Compound & Space group & System & Theory & D(E) averaged from about 0.4 eV below to about 0.4 eV above E_F [states/eV per atom] & Largest single-site spin moment (m_max) [Bohr magnetons] & E − E_FM (reference started ferromagnetic) [meV per Fe atom] \\
\hline
FePt2 & I41/amd & spins alternating (110) planes & hybrid DFT (HSE06) & 0.453 & 3.691 & 162.1 \\